ωB97X-D3(BJ) predicts that gaseous AsCl2(OiPr)⁺ (doublet, cation of: dichloro(isopropoxy)arsine) (remark: the ion is at best metastable) has a zero point energy (ZPE) of 2.771 eV.
ωB97X-D3(BJ) gives gaseous Y(NEtMe)2(OH) (name: bis(ethylmethylamido)(hydroxo)yttrium) a zero point energy (ZPE) of 6.305 eV.